compound	case	functional	remark	mean effective coordination number (ECoN) of Ga	mean Ga bond distance [Å]	⟨q_Bader⟩ of Ga [e]	shortest Ga–Ga distance [Å]	minimum distance r_min from Ga to the O vacancy site [Å]	average change in bond vectors far from the dopants [Å]
freestanding Hf0.5Zr0.5O2 membrane with (001) faces and 6 cation layers, derived from the monoclinic P21/c polymorph	Hf and Zr in alternate planes, 2×1 cell, bare, doped with 2 Ga for Hf and 1 O vacancy per 53 Å² cell, dopants in the outermost cation layer at the face with the lower vacuum level before doping	r2SCAN+rVV10	not checked against measurements	4.35	1.911	1.92	3.54	2.55	0.02
freestanding anatase (I41/amd) TiO2 (101) slab with 6 cation layers	2×1 cell, bare, doped with 2 Ga for Ti and 1 O vacancy per 39 Å² cell, dopants in the middle layers	r2SCAN+rVV10	not checked against measurements	5.0	1.910	1.98	2.87	2.11	0.02